First-principles data

At the HSE06 (partly with r²SCAN force constants) + T-matrix and Boltzmann transport level, an antimony dopant on an aluminum site (SbAl) in aluminum nitride (N_defect = 1e20 cm^-3, charge state +2, free-carrier scattering omitted) (remark: the same calculation in r2SCAN missed its lab check on dopants that give free carriers) shows a mean phonon-defect scattering rate from the mass change alone (2 THz) of 2.1 ns⁻¹, a mean phonon-defect scattering rate from the mass change alone (3 THz) of 19 ns⁻¹, a mean phonon-defect scattering rate from the mass change alone (4 THz) of 180 ns⁻¹, a mean phonon-defect scattering rate from the mass change alone (6 THz) of 140 ns⁻¹, a mean phonon-defect scattering rate from the mass change alone (8 THz) of 59 ns⁻¹ and a mean phonon-defect scattering rate from the mass change alone (12 THz) of 70 ns⁻¹.
At the r²SCAN+rVV10//rev-vdW-DF2 level, CH₂NH* decomposition to CH₂* + NH* on an Ni-terminated δ-Ni₂Si(100) slab with axes labelled so that b < a < c (remark: the same calculation in rev-vdW-DF2 missed its lab check) shows an activation barrier from the adsorbed reactant of 1.46 eV and an energy of the transition state relative to the gas-phase reactant of -0.35 eV.
According to r²SCAN-D4/SMD//B3LYP-D4, the aqueous cleavage of the Si-Si bond of Si(SiH3)(OH)2-SiH3 (a cluster model of silicon) by acid hydrolysis with H3O⁺ (3 further explicit waters, etchant at 1 mol/L, direct path with no adduct) (remark: this method missed its lab check; probably too high, as the hydronium must stay beside the bond) has a Gibbs energy barrier at 25 °C (largest rise from the reactants or any minimum reached first) of 132.1 kJ/mol and a log10 of the Eyring rate per bond in s⁻¹ (25 °C, 1 mol/L of etchant) of -10.4.
According to B3LYP-D4/C-PCM, the second intermediate in the aqueous oxidation of the Si-Si bond of SiH2(OH)-Si(GeH3)3 (a cluster model of SiGe) by H2O2 (3 further explicit waters, etchant at 1 mol/L, multistep oxidation; at this point: adduct) has a Si-Si distance (bond to the leaving group) of 2.351 Å.
At the LDA on r²SCAN+rVV10 geometries level, a free-standing (100) film of 6 cation layers cut from polar orthorhombic (Pca21) ZrO2 (polar axis c, 1×2 cell, bare, doped with 1 Si for Zr per 51 Å² cell, dopants in the second cation layer) (remark: not checked against measurements; includes the doped film's leaving its phase) shows a solution energy (taking up α-cristobalite and giving off monoclinic ZrO2) of 0.025 eV per Si and a change on doping in the vacuum-level step (face near the dopants minus far face) of -0.05 eV.
At the PBE0-D3(BJ)/SMD//B3LYP-D4 with no outer waters level, the ligand substitution [Ni(C₂H₈N₂)(H₂O)₄]²⁺ + C₂H₈N₂ ⇄ [Ni(C₂H₈N₂)₂(H₂O)₂]²⁺ + 2 H₂O in aqueous medium (ligand, in any protonation state: ethylenediamine) (remark: the same calculation in ωB97M-V/SMD missed its lab check; the method's mean absolute error on like measurements is 8.8 log units) shows a log10 of the binding constant at 25 °C of 12.6.
According to ωB97M-V with measured sublimation enthalpies, the reaction MoO2F2(g) + 3 SiH4(g) → Mo(s) + SiF2(g) + 2 SiH3OH(g) + 2 H2(g) (remark: this method missed its lab check) has a reaction enthalpy at 298 K of -3.78 eV.
At the HSE06 ΔSCF on r²SCAN+rVV10 geometries level, a Hf atom (in C6H18HfN3; bonded to 3 N, and to 2 Ge of the surface) of the adsorbed product of the step Hf(NMe2)4 → Hf(NMe2)3* + NMe2* on clean Ge(100)-p(2×2) surface with asymmetric dimers (θ = 0.78 nm⁻²) (remark: its lab check passed, but had no case like this; its calibration, in a metal, may not carry over; the product may have lower forms; less sure, as electrons probably drifted into a level that the hole pulls down; less sure for a transition metal in a compound) shows a core-level Hf 4f7/2 binding energy (from the vacuum level of the adsorbate-free surface, calibrated to one measured line) of 20.63 eV.
At the r²SCAN+rVV10 level, Be-doped rocksalt Al₀.₇₅Sc₀.₂₅N with 12.5% cation substitution and charge-compensating vacancies on 4.17% of the nitrogen sites (relaxed lattice parameters and positions (zero stress), one Al₃₀Sc₁₂Be₆N₄₆ SQS, no configurational averaging) (remark: this method missed its lab check) shows an energy relative to the wurtzite phase of 123.8 meV per formula unit.
At the DFT-r2SCAN level, a Zn atom (bonded to 4 O; 2.93 Å from the defect) at an O vacancy (charge 0; the missing O was bonded to 2 In and 2 Ga; nearest metals In at 1.6 Å, Ga at 2.0 Å, Ga at 2.4 Å, In at 2.6 Å and Zn at 2.9 Å) in non-crystalline InGaZnO₄ (remark: not checked against measurements; a learned potential made the glass; with the core hole its sign may differ) shows an initial-state Zn 1s binding-energy shift (relative to its element's mean in the defect-free film) of 0.09 eV and an initial-state Zn 1s binding-energy shift (relative to the same atom without the defect) of 0.13 eV.
At the DFT-HSE06 level, interstitial O next to interstitial O in alpha-quartz SiO2 (P3221) (charge -1, spin 1/2, about C1 symmetry, nucleus: O with 2 Si at 1.61 to 1.64 Å, 2.42 Å from the atom with the most spin) shows a principal ¹⁷O hyperfine value (smallest in size) of 2.70 MHz, a principal ¹⁷O hyperfine value (middle in size) of 2.81 MHz, a principal ¹⁷O hyperfine value (largest in size) of -9.55 MHz and a core-polarization part of the isotropic ¹⁷O hyperfine coupling of 2.91 MHz.
At the optB88-vdW//rev-vdW-DF2 level, Ni(EtCp)2 adsorbed on Al/Ni-terminated NiAl(110) precovered with 12.2 Al per nm² (A = 1.64 nm²) (remark: the same calculation in rev-vdW-DF2 missed its lab check on clean surfaces) shows an adsorption energy (negative if bound) of -1.70 eV.
At the RPBE on rescaled rev-vdW-DF2 geometries level, the Cl_Co defect 3.8 Å beneath the Co/Si-terminated (110) surface of CoSi₂ (remark: the same calculation in rev-vdW-DF2 missed its lab check on pure metals) shows a substitution energy (Cl taken from gaseous HCl minus ½ H2, Co returned to ferromagnetic solid Co) of 4.25 eV.
According to HSE06 on r²SCAN geometries, an H atom (neighbours Zn at 1.65 Å (which has 3 O), In at 1.84 Å (4 O); nearest O at 2.59 and 2.67 Å) at interstitial H (charge -1; as H on metal; nearest metals Zn at 1.7 Å, In at 1.8 Å, Zn at 2.6 Å, Zn at 3.1 Å and Ga at 3.2 Å) in amorphous In-Ga-Zn-O (In:Ga:Zn = 5:1:3) (remark: such values missed their lab check, which had only other elements; a learned potential made the glass; usually not the lowest form at this charge) has a quadrupole coupling C_Q of ²H of 0.067 MHz and a field-gradient asymmetry η of 0.48.
According to rev-vdW-DF2, SiH₃SiHSiH₃ adsorbed at the (011) face of PtSi with Si termination (axis convention b < a < c) has a shortest bond from adsorbate Si to surface Si of 2.35 Å, a longest Si-H bond length within the adsorbate of 1.50 Å and a Si-Si bond length within the adsorbate of 2.35 Å.
At the harmonic transition-state theory on optB88-vdW//rev-vdW-DF2 level, the loss of one H atom from adsorbed NH₂N to the Ru(0001) surface, leaving NHN* and H* (remark: the same calculation in rev-vdW-DF2 missed its lab check on barriers) shows a log10 of the forward rate constant in s⁻¹ (200 °C) of 3.5, a log10 of the forward rate constant in s⁻¹ (300 °C) of 5.3, a log10 of the forward rate constant in s⁻¹ (400 °C) of 6.5 and a log10 of the backward rate constant in s⁻¹ (300 °C, per site at unit coverages) of 4.0.
According to rev-vdW-DF2, the reaction Rh(C2H4)(Cp)* → Rh(C2H4)* + (Cp)* on Al/Rh-terminated RhAl(110) (remark: this method puts whole depositions too far uphill) has a reaction energy (each species adsorbed separately) of 0.07 eV.
According to r²SCAN + spin-orbit coupling + Boltzmann transport with a constant mean free path, calcium tin germanide (Ca₂SnGe₂) (P4/mbm, no. 127) (after r2SCAN structural relaxation) (remark: the same calculation in r2SCAN missed its lab check) has an apparent carrier density from the size of the mean Hall coefficient at 295 K of 3.24 ×10²² cm⁻³ and a Hall mobility at 295 K per nm of mean free path of 0.963 cm²/(V s).
According to DFT-r2SCAN, the asymmetric 38.8° grain boundary (-8 -11 10)/(16 -5 -2) (Σ95) in fcc Cu (remark: not checked against measurements; sensitive to the k-points) has a grain boundary energy of 1.05 J/m².
According to DFT-HSE06, an interstitial titanium atom (Tiᵢ) in β-silicon nitride (net spin moment: 3 μB for charge +1, 2 μB for charge 0) (remark: one charge is never the lowest (negative U); such values missed their lab check) has an emission width at 0 K (hole capture at charge 0) of 0.55 eV.
At the HSE06 ΔSCF level, a Si atom (bonded to 3 Si at 2.38 to 2.40 Å; 0.0 Å from the defect's centre; 0.6 Å into the Si from the interface) at a Si dangling bond (backed by three Si) (charge -1; 0.6 Å into the Si from the interface) in a stack of model 3 of the SiO₂/Si(001) interface (remark: atoms' shifts narrowly missed their lab check; one small model of the interface; the frozen core made Si's shifts 12% too large in test molecules) shows a core-level Si 2p binding-energy shift (relative to the same atom without the defect) of -1.58 eV.
According to ωB97X-D3(BJ), gaseous ZnCl(Me-amd)⁻ (doublet, anion of: chloro(N,N'-dimethylacetamidinato)zinc) has a Hirshfeld charge on the Zn atom of 0.04 e, a Hirshfeld charge on the Cl atom of -0.54 e, a Hirshfeld charge on the N,N'-dimethylacetamidinato ligand of -0.50 e, a Hirshfeld spin population on the Zn atom of 0.79, a Hirshfeld spin population on the Cl atom of 0.07 and a Hirshfeld spin population on the N,N'-dimethylacetamidinato ligand of 0.13.
At the PBEsol on HSE06 geometries level, an antimony-vacancy complex (SbSi–VSi) in silicon (charge -2, spin 1/2, about D3d symmetry, nucleus: Si with 4 Si at 2.36 Å, 3.84 Å from the atom with the most spin, mean of 6 alike) (remark: probably depends on the cell's size; sensitive to the k-mesh; rough, as it's sensitive to the k-mesh; the isotropic part lacks core polarization) shows an isotropic ²⁹Si hyperfine coupling a of -6.07 MHz and an axial ²⁹Si hyperfine coupling b (A∥ = a + 2b) of -0.10 MHz.
At the LC-ωPBE-D3(BJ)/SMD//B3LYP-D4 level, the breaking of the Si-O bond in a cluster model of SiO₂, Si(OH)₂F-OSi(OH)₃, by aqueous H₂O₂ along a pathway that preserves the latter's O-O bond (microsolvated by 3 extra waters, 1 mol/L etchant, associative route) (remark: this method missed its lab check) shows a Gibbs energy barrier at 25 °C (largest rise from the reactants or any minimum reached first) of 82.4 kJ/mol and a log10 of the Eyring rate per bond in s⁻¹ (25 °C, 1 mol/L of etchant) of -1.6.